r²SCAN gives monoclinic YAl$_3$N$_4$ (Cm, monoclinic) a temperature derivative of the valence band maximum energy at 300 K without thermal expansion of 0.43 meV/K, a VBM ZPR (fixed lattice) of 223 meV and a valence band edge shift at 300 K (fixed lattice) of 315 meV.

r²SCAN predicts that monoclinic ordered Ga$_{0.75}$Al$_{0.25}$N (Pm, monoclinic) has a fixed-lattice dE_CBM/dT at 300 K of -0.17 meV/K, a fixed-lattice zero-point renormalisation of the conduction band edge of -103 meV and an electron–phonon renormalisation of the conduction band minimum at 300 K with fixed lattice parameters of -129 meV.

r²SCAN gives monoclinic BaSi(PO$_4$)$_2$ (C2/m, monoclinic) a fixed-lattice dE_CBM/dT at 300 K of -0.41 meV/K, a fixed-lattice zero-point renormalisation of the conduction band edge of -252 meV and an electron–phonon renormalisation of the conduction band minimum at 300 K with fixed lattice parameters of -325 meV.

r²SCAN predicts that ErBiSe3 (P21/m) has a fixed-lattice dE_CBM/dT at 300 K of -0.16 meV/K, a fixed-lattice zero-point renormalisation of the conduction band edge of -40 meV and an electron–phonon renormalisation of the conduction band minimum at 300 K with fixed lattice parameters of -75 meV.

r²SCAN gives 3R-tungsten(IV) sulfide a temperature derivative of the valence band maximum energy at 300 K without thermal expansion of -0.01 meV/K, a VBM ZPR (fixed lattice) of 0.00 meV and a valence band edge shift at 300 K (fixed lattice) of -1 meV.

r²SCAN predicts that cubic ordered GaAs$_{0.875}$P$_{0.125}$ (F$\bar{4}$3m, cubic) has a fixed-lattice dE_CBM/dT at 300 K of -0.12 meV/K, a fixed-lattice zero-point renormalisation of the conduction band edge of -16 meV and an electron–phonon renormalisation of the conduction band minimum at 300 K with fixed lattice parameters of -44 meV.

r²SCAN predicts that rock-salt PbTe (Fm-3m) has a fixed-lattice dE_CBM/dT at 300 K of -0.11 meV/K, a fixed-lattice zero-point renormalisation of the conduction band edge of -13 meV and an electron–phonon renormalisation of the conduction band minimum at 300 K with fixed lattice parameters of -40 meV.

r²SCAN predicts that tetragonal Sr$_2$MgWO$_6$ (strontium magnesium tungstate) (I4/m, tetragonal) has a temperature derivative of the valence band maximum energy at 300 K without thermal expansion of 0.30 meV/K, a VBM ZPR (fixed lattice) of 289 meV and a valence band edge shift at 300 K (fixed lattice) of 332 meV.

r²SCAN predicts that 2H-MoS2 (P63/mmc) has a temperature derivative of the valence band maximum energy at 300 K without thermal expansion of -0.01 meV/K, a VBM ZPR (fixed lattice) of 2 meV and a valence band edge shift at 300 K (fixed lattice) of 0.00 meV.

r²SCAN predicts that cubic ordered ZnTe$_{0.125}$Se$_{0.875}$ (F$\bar{4}$3m, cubic) has a temperature derivative of the valence band maximum energy at 300 K without thermal expansion of 0.17 meV/K, a VBM ZPR (fixed lattice) of 35 meV and a valence band edge shift at 300 K (fixed lattice) of 72 meV.

r²SCAN gives wurtzite-stannite Cu$_2$HgSiS$_4$ a temperature derivative of the valence band maximum energy at 300 K without thermal expansion of 0.04 meV/K, a VBM ZPR (fixed lattice) of 28 meV and a valence band edge shift at 300 K (fixed lattice) of 32 meV.

r²SCAN predicts that Al6Ge5 (R-3c) has a temperature derivative of the valence band maximum energy at 300 K without thermal expansion of 0.17 meV/K, a VBM ZPR (fixed lattice) of 17 meV and a valence band edge shift at 300 K (fixed lattice) of 56 meV.

r²SCAN predicts that orthorhombic ordered GeSe$_{0.5}$S$_{0.5}$ (Pmc2$_1$, orthorhombic) has a temperature derivative of the valence band maximum energy at 300 K without thermal expansion of 0.14 meV/K, a VBM ZPR (fixed lattice) of 34 meV and a valence band edge shift at 300 K (fixed lattice) of 60 meV.

r²SCAN predicts that zinc blende carborundum has a fixed-lattice dE_CBM/dT at 300 K of -0.06 meV/K, a fixed-lattice zero-point renormalisation of the conduction band edge of -67 meV and an electron–phonon renormalisation of the conduction band minimum at 300 K with fixed lattice parameters of -76 meV.

r²SCAN gives trigonal SrTaSbO$_6$ (P$\bar{3}$1c, trigonal) a fixed-lattice dE_CBM/dT at 300 K of -0.26 meV/K, a fixed-lattice zero-point renormalisation of the conduction band edge of -228 meV and an electron–phonon renormalisation of the conduction band minimum at 300 K with fixed lattice parameters of -269 meV.

r²SCAN predicts that corundum (aluminum(III) oxide) has a fixed-lattice dE_CBM/dT at 300 K of -0.26 meV/K, a fixed-lattice zero-point renormalisation of the conduction band edge of -282 meV and an electron–phonon renormalisation of the conduction band minimum at 300 K with fixed lattice parameters of -314 meV.

r²SCAN gives NiAs-type baria (P6$_3$/mmc, hexagonal) a temperature derivative of the valence band maximum energy at 300 K without thermal expansion of 0.24 meV/K, a VBM ZPR (fixed lattice) of 167 meV and a valence band edge shift at 300 K (fixed lattice) of 195 meV.

r²SCAN predicts that alpha-TeO2 (P41212) has a temperature derivative of the valence band maximum energy at 300 K without thermal expansion of 0.41 meV/K, a VBM ZPR (fixed lattice) of 230 meV and a valence band edge shift at 300 K (fixed lattice) of 307 meV.

r²SCAN gives monoclinic Cu$_2$SiS$_3$ a temperature derivative of the valence band maximum energy at 300 K without thermal expansion of -0.02 meV/K, a VBM ZPR (fixed lattice) of 24 meV and a valence band edge shift at 300 K (fixed lattice) of 14 meV.

r²SCAN predicts that geikielite (magnesium titanium trioxide) (R$\bar{3}$, rhombohedral) has a fixed-lattice dE_CBM/dT at 300 K of -0.29 meV/K, a fixed-lattice zero-point renormalisation of the conduction band edge of -427 meV and an electron–phonon renormalisation of the conduction band minimum at 300 K with fixed lattice parameters of -466 meV.

r²SCAN predicts that calcite-type GaBO3 (R-3c) has a fixed-lattice dE_CBM/dT at 300 K of -0.33 meV/K, a fixed-lattice zero-point renormalisation of the conduction band edge of -237 meV and an electron–phonon renormalisation of the conduction band minimum at 300 K with fixed lattice parameters of -284 meV.

r²SCAN predicts that monoclinic Sn$_2$OF$_5$ (C2/m, monoclinic) has a temperature derivative of the valence band maximum energy at 300 K without thermal expansion of 1.25 meV/K, a VBM ZPR (fixed lattice) of 451 meV and a valence band edge shift at 300 K (fixed lattice) of 699 meV.

r²SCAN gives hexagonal ordered W$_{0.75}$Mo$_{0.25}$Se$_2$ (P$\bar{6}$m2, hexagonal) a fixed-lattice dE_CBM/dT at 300 K of -0.20 meV/K, a fixed-lattice zero-point renormalisation of the conduction band edge of -27 meV and an electron–phonon renormalisation of the conduction band minimum at 300 K with fixed lattice parameters of -67 meV.

r²SCAN predicts that cubic ordered Cd$_{0.25}$Zn$_{0.75}$Se (P$\bar{4}$3m, cubic) has a temperature derivative of the valence band maximum energy at 300 K without thermal expansion of 0.16 meV/K, a VBM ZPR (fixed lattice) of 35 meV and a valence band edge shift at 300 K (fixed lattice) of 69 meV.

r²SCAN predicts that orthorhombic CaTiO3 (Pnma) has a temperature derivative of the valence band maximum energy at 300 K without thermal expansion of 0.21 meV/K, a VBM ZPR (fixed lattice) of 243 meV and a valence band edge shift at 300 K (fixed lattice) of 264 meV.

r²SCAN gives tetragonal Ca$_3$Al$_2$O$_6$ (C3A) (I4/mmm, tetragonal) a fixed-lattice dE_CBM/dT at 300 K of -0.36 meV/K, a fixed-lattice zero-point renormalisation of the conduction band edge of -267 meV and an electron–phonon renormalisation of the conduction band minimum at 300 K with fixed lattice parameters of -319 meV.

r²SCAN predicts that monoclinic diarsenic triselenide (P2$_1$/c, monoclinic) has a temperature derivative of the valence band maximum energy at 300 K without thermal expansion of 0.27 meV/K, a VBM ZPR (fixed lattice) of 31 meV and a valence band edge shift at 300 K (fixed lattice) of 93 meV.

r²SCAN gives wurtzite-stannite Cu2CdGeS4 (Pmn21) a temperature derivative of the valence band maximum energy at 300 K without thermal expansion of 0.00 meV/K, a VBM ZPR (fixed lattice) of 19 meV and a valence band edge shift at 300 K (fixed lattice) of 13 meV.

r²SCAN predicts that rhombohedral BaGe$_7$P$_{12}$ (R$\bar{3}$, rhombohedral) has a fixed-lattice dE_CBM/dT at 300 K of -0.34 meV/K, a fixed-lattice zero-point renormalisation of the conduction band edge of -65 meV and an electron–phonon renormalisation of the conduction band minimum at 300 K with fixed lattice parameters of -133 meV.

r²SCAN predicts that GeSi7 (P-43m) has a fixed-lattice dE_CBM/dT at 300 K of -0.09 meV/K, a fixed-lattice zero-point renormalisation of the conduction band edge of -24 meV and an electron–phonon renormalisation of the conduction band minimum at 300 K with fixed lattice parameters of -40 meV.

r²SCAN predicts that orthorhombic BaTi$_4$O$_9$ (BT4) (Pmmn, orthorhombic) has a fixed-lattice dE_CBM/dT at 300 K of -0.14 meV/K, a fixed-lattice zero-point renormalisation of the conduction band edge of -255 meV and an electron–phonon renormalisation of the conduction band minimum at 300 K with fixed lattice parameters of -275 meV.

r²SCAN predicts that Mg2SiSe4 (Pnma) has a temperature derivative of the valence band maximum energy at 300 K without thermal expansion of 0.31 meV/K, a VBM ZPR (fixed lattice) of 78 meV and a valence band edge shift at 300 K (fixed lattice) of 139 meV.